Computed values

Compound & Theory & Remark & Result \\
\hline
the gas-phase protolysis MoOCl3 + H2O2 → MoO(OOH)Cl2 + HCl & PW6B95-D3(BJ)//ωB97X-D3(BJ) & the same calculation in ωB97M-V missed its lab check on transition metals' reaction enthalpies & reaction enthalpy ΔH$_r$ (298 K) -12.1 kJ mol⁻¹ \\
gas-phase ligand-exchange reaction MoO(CH$_3$)Cl$_3$ + Al(CH$_3$)$_3$ → MoO(CH$_3$)$_2$Cl$_2$ + Al(CH$_3$)$_2$Cl & CCSD(T)//ωB97X-D3(BJ) & not checked against measurements & reaction enthalpy ΔH$_r$ (298 K) -79.6 kJ mol⁻¹ \\
gas-phase ligand-exchange reaction GeH$_2$Cl$_2$ + SiH$_4$ → GeH$_3$Cl + SiH$_3$Cl & ωB97M-V//ωB97X-D3(BJ) & not checked against measurements & reaction enthalpy ΔH$_r$ (298 K) -17.5 kJ mol⁻¹; Gibbs free energy of reaction at 100 °C and 1 bar -21.0 kJ mol⁻¹; Gibbs free energy of reaction at 200 °C and 1 bar -22.0 kJ mol⁻¹; Gibbs free energy of reaction at 300 °C and 1 bar -22.9 kJ mol⁻¹; Gibbs free energy of reaction at 400 °C and 1 bar -23.8 kJ mol⁻¹ \\
the gas-phase protolysis RuOF4 + CH3OH → RuO(CH3O)F3 + HF & PW6B95-D3(BJ)//ωB97X-D3(BJ) & the same calculation in ωB97M-V missed its lab check on transition metals' reaction enthalpies & reaction enthalpy ΔH$_r$ (298 K) -55.5 kJ mol⁻¹ \\